Simulation summary

Ti2NbMoSe8 (Cm), +1.5% biaxial strain in the (100) plane | r2SCAN+rVV10 | electronic density of states near the Fermi level (within about 0.4 eV) 0.395 states/eV per atom | electron spin polarization in an energy window around E_F 6.30 % | largest single-site spin moment (m_max) 0.991 μ_B
PbCrF6 (R-3m), on the lattice of PbRhF6 | BEEF-vdW | electronic density of states near the Fermi level (within about 0.2 eV) 0.816 states/eV per atom | electron spin polarization in an energy window around E_F 100 % | largest single-site spin moment (m_max) 1.968 μ_B
SrMg2Sb2O8 (P-3), with the lattice vectors of SrMg2P2O8 | DSH | theoretical bandgap 6.60 eV
Sn3Mo2SSe9 (P3m1) | TM (remark: doubtful: it includes the strain energy of another functional's geometry) | formation energy from the elements -0.38 eV atom⁻¹
BaNbS3 (Pm-3m) | r2SCAN | theoretical bandgap 0.00 eV
ordered Ga2.5Al0.5N2As (Cm) | r2SCAN | electronic density of states near the Fermi level (within about 0.4 eV) 0.040 states/eV per atom
GeHF3 (P63), under an applied pressure of 8 GPa | HSE06+D3 | theoretical min. direct gap 8.891 eV | m_h* (harmonic average over directions) 2.199 m_0
AgCuIn2 (P-6m2) | RPA@r2SCAN | formation energy from the elements 0.07 eV atom⁻¹
Zr3TiC2Sn2 (P3m1) | HSE06 | K_0 141 GPa
Ga2Te3 (I41md), on the lattice of Al2Te3 | HSE06 | electron band mass 0.34 m_0 [observed: unstrained Ga2Te3 (α, cubic, F-43m): electron mass = 0.39 m_e]
C4H8N10O8 (P-1), -3% biaxial strain parallel to (001) | r2SCAN+D3(BJ) (remark: doubtful) | electron band mass 4.95 m_0
rock-salt YN, +1.5% uniaxial strain parallel to [001] | MS2 | E_strain 2.768 meV/atom | uniaxial tensile stress (negative in compression) 4.139 GPa
L12-ordered CoPt3 | r2SCAN+rVV10 (remark: doubtful: it includes the strain energy of another functional's geometry) | formation energy from the elements -0.07 eV atom⁻¹
Ag4CdHgSn2S4Se4 (P1) | PBEsol | mean atomic volume 25.5 Å^3/atom
FeNiSe4 (P21/c) | PBEsol | electronic density of states near the Fermi level (within about 0.4 eV) 0.657 states/eV per atom | G_Hill 72.02 GPa | isotropic Young's modulus in the Voigt–Reuss–Hill (VRH) scheme 181.0 GPa | largest single-site spin moment (m_max) 0.030 μ_B | Poisson's ratio from the Hill-averaged bulk and shear moduli 0.256 | longitudinal wave velocity of the polycrystalline aggregate 5.431 km s⁻¹
A15 Ti3Ir, +2.25% uniaxial strain parallel to [110] | HSE06 | E_strain -6.448 meV/atom | uniaxial tensile stress (negative in compression) 1.315 GPa